DFT results

- Al-rich APB on (1 0 0) with R = 1/2[1 -1 1] in CsCl-type IrAl: LAK + Landauer transport (remark: the same calculation in r2SCAN missed its lab check on pure metals' clean boundaries) specific resistance 2.71 fΩ m², electron reflection coefficient R (mean) 44.1 %, Landauer G/A 0.1631 ×10¹⁵ S/m²
- gas-phase reaction Ti(OMe)3(OiPr) → Ti(OMe)3 + OiPr: a collision-limit estimate on ωB97M(2)//PBE0-D3(BJ) (remark: not checked against measurements) log10 of the upper limit to the high-pressure-limit rate constant (s⁻¹) at 200 °C -23.4, log10 of the upper limit to the high-pressure-limit rate constant (s⁻¹) at 300 °C -15.6, log10 of the upper limit to the high-pressure-limit rate constant (s⁻¹) at 400 °C -10.1